## alpha-Al2O3 (space group R-3c), Si on Al's site next to Si on Al's site, charge -1, spin 1/2, about C3 symmetry, nucleus: O with 4 Al at 1.85 to 1.98 Å, 4.11 Å from the atom with the most spin, mean of 3 alike
r2SCAN on HSE06 geometries results
remark: this charge is never the stable one
quadrupole coupling eQVzz/h of ¹⁷O: 2.14 MHz
net spin on the atom (in its Voronoi cell): 0.003 electrons

## Li_Ru substitutional defect in amorphous Ru50Ti50, mean over sites
RPBE on r2SCAN geometries results
remark: not checked against measurements; a learned potential made the glass; only 2 sites gave a value; sites were chosen for an easy hop of the host's atom
barrier to hop into a neighbouring Ru vacancy: 0.30 eV

## cubic yttrium(III) oxide (space group No. 206), migration of the Zr_Y–v_Y pair, path: the lowest for long-range travel, charge -2
PBEsol results
remark: not checked against measurements
migration barrier: 3.28 eV

## first-order saddle point on the gas-phase ligand-exchange pathway from SnCl2 + Al(C2H5)3 to Sn(C2H5)Cl + Al(C2H5)2Cl, singlet path, step 2 of 2
ωB97X-D3(BJ) results
Al-Cl distance (bond that the reaction forms): 2.19 Å
Al-Cl Mayer bond order (bond that the reaction forms): 0.84

## the reaction HCOOH* → HCO* + OH* on Ru(0001) precovered with 5.9 O per nm², 1.02 nm² cell
harmonic transition-state theory on rev-vdW-DF2 results
remark: this method missed its lab check on clean surfaces' barriers; the barrier may be too high, as the path starts above the reactants' lowest state; any barrier to entering the layer is left out
log10 of the reaction probability per collision from the gas (300 °C, if the layer doesn't block it): -3.1

## bare Ir(111), band of the Hf-Cl stretch of Cl bonded to Hf and Ir (one mode per cell) at the reacting site after the step HfCl4 → HfCl3* + Cl*, 1.0 nm² cell
r2SCAN+rVV10 results
remark: not checked against measurements; the product may have lower forms
infrared intensity (per cell, field normal to the surface): 0.6 km/mol

## rutile stannic oxide, scandium dopant on a tin site (ScSn), charge 0, spin 1/2, about Cs symmetry, nucleus: Sn with 6 O at 2.04 to 2.07 Å, 4.71 Å from the atom with the most spin
HSE06 results
remark: the isotropic part lacks core polarization
principal ¹¹⁹Sn hyperfine value (smallest in size): 12.4 MHz
principal ¹¹⁹Sn hyperfine value (middle in size): 12.5 MHz
principal ¹¹⁹Sn hyperfine value (largest in size): 13.3 MHz

## interstitial niobium within the layer of free-standing single-layer 2H-WS2
r2SCAN+rVV10 results
remark: the same atoms are lower as another defect; not checked against measurements
formation energy when neutral (from bcc Nb): 5.15 eV

## amorphous SiO2 with 4.1 OH groups/nm², C atom (in a molecule with no bond to the surface; bonded to H, 2 C and Ru; one of 5 alike) of intact adsorbed (2,4-dimethylpentadienyl)(ethylcyclopentadienyl)ruthenium, coverage 0.69 per nm²
HSE06 ΔSCF on r2SCAN+rVV10 geometries results
remark: not checked against measurements; one small patch, and a learned potential made the glass; the surface is metastable, as it has a lower form
core-level C 1s binding-energy shift (relative to C bonded to H, 2 C and Ru in gaseous Ru(EtCp)(dmpd), a mean over 5 such atoms): 0.01 eV

## polar orthorhombic (Pca21) HfO2 with Y on 6.25% of the cation sites and compensating vacancies on 1.56% of the O sites, clamped to the polar phase's (111) plane at -1% biaxial strain, in its own lowest orientation, one quasi-random Hf30Y2O63 cell
LDA results
remark: not checked against measurements
energy relative to the polar Pca21 film: -0.2 meV per formula unit

## fluorinated monoclinic HfO2(-111), with 18.3 F per nm², surface Hf atom (bonded to 5 F and 3 O, and to N of the adsorbate; 1.6 Å below the adsorbate-free surface's top heavy atom) beside intact adsorbed N2H4, coverage 0.76 per nm²
r2SCAN ΔSCF on r2SCAN+rVV10 geometries results
remark: its lab check passed, but had no case like this; the surface is metastable, as it has a lower form; a bond of the surface opens; less sure for a transition metal in a compound
core-level Hf 4f7/2 binding-energy shift (relative to the substrate's own line): 1.02 eV
initial-state part of the Hf 4f7/2 shift (relative to the substrate's own line): 0.69 eV
final-state (screening) part of the Hf 4f7/2 shift (relative to the substrate's own line): 0.33 eV

## clean RuAl(110) surface, ordered monolayer of the alcohol C18H38O (R-OH → RO* + ½ H2, R = octadecyl), 5.32 molecules per nm², 2 per cell
rev-vdW-DF2 results
remark: this kind of calculation missed its lab check; r2SCAN+rVV10's magnetism here may be an artefact; such changes were mostly too negative
change in work function on coating: -2.20 eV

## bare Mo(110), band of the antisymmetric C-H stretch of CH3 bonded to N (2 modes per cell) at the reacting site before the step NMe2* + H* → HNMe2 (earlier: HNMe2 dissociates at a bond to H), 1.1 nm² cell
rev-vdW-DF2 results
mean length of the stretching bonds: 1.108 Å

## bixbyite indium sesquioxide, gallium dopant on an indium site complexed with a hafnium dopant on an indium site (GaIn–HfIn), charge +1, on the In site with 6 O at 2.18 Å and the In site with 6 O at 2.13 to 2.23 Å, atom: Hf with 6 O at 2.06 to 2.18 Å, part of the defect
r2SCAN ΔSCF results
remark: such values missed their lab check, which had only other elements; the frozen core may make Hf's shifts 10 to 20% too large
core-level Hf 4f binding-energy shift (relative to Hf on In's site at charge +1): -0.03 eV
initial-state part of the Hf 4f shift (relative to Hf on In's site at charge +1): -0.02 eV
final-state (screening) part of the Hf 4f shift (relative to Hf on In's site at charge +1): -0.01 eV

## beta-Si3N4 (space group P63/m), Ti on Si's site next to a vacancy of N, charge +3, on the N site with 3 Si at 1.73 Å, atom: N with 2 Si at 1.73 Å and 1 Ti at 1.86 Å, 1.9 Å from the defect
r2SCAN results
Bader charge of N (ground state): -1.98 e
change in the Bader charge of N (from the perfect crystal): 0.33 e

## a-InGaZnO (In:Ga:Zn = 3:1:2), Ga atom (bonded to 4 O; 3.27 Å from the defect) at two interstitial H from a split H2 (charge 0; as one H on metal and a hydroxyl; the metals nearest to either H are Zn at 1.6 Å, Zn at 1.9 Å, Ga at 2.3 Å, Zn at 2.5 Å and In at 2.7 Å)
r2SCAN results
remark: such values missed their lab check; a learned potential made the glass; includes a lasting rearrangement of the glass
quadrupole coupling C_Q of ⁷¹Ga: 16.9 MHz
field-gradient asymmetry η: 0.58